- BaSr2CaIr4 (Pm, #6), SL with (m, n) = (2, 2): DFT (r2SCAN) average bond length from Ba to its 13 closest atoms 3.625 angstrom, average bond length from Ca to its 13 closest atoms 3.527 angstrom
- Ti2PSe2, two-dimensional crystal, bilayer, parallel stacking, Se over P: HSE06+D3(BJ) theoretical energy band gap 0.00 eV
- Ta2WTi (P4/mmm, #123): PBEsol+DMFT theoretical energy band gap 0.00 eV
- Rb2AgCuTe2 (P-6m2, #187): DFT (LDA) (remark: doubtful: it includes the strain energy of another functional's geometry) E_form -0.52 eV/atom
- UAuSn (P6_3/mmc, #194): DFT-PBEsol density ρ 14.65 g/cm³, ⟨dNN⟩ 2.878 angstrom, lattice parameter along the a axis 5.019 angstrom, unit cell dimension c 5.755 angstrom, average bond length from Au to its 11 closest atoms 3.078 angstrom [experiment: a = 4.717, c = 7.208 Å (CaIn2 type)]
- MgCu2SnS4 (P-42m): DFT (r2SCAN) lattice parameter along the a axis 5.516 angstrom, unit cell dimension c 5.401 angstrom, density ρ 4.025 g/cm³, ⟨dNN⟩ 2.342 angstrom, average bond length from S to its 4 closest atoms 2.374 angstrom
- MnVRh2 (P4/mmm, #123), SL with (m, n) = (1, 1): DFT (LDA) (remark: not the ground state; doubtful: it includes the strain energy of another functional's geometry) E_form -0.12 eV/atom
- Sc2SeSF2 (P4mm, #99), SL with (m, n) = (1, 1): DFT (r2SCAN) E_form -2.93 eV/atom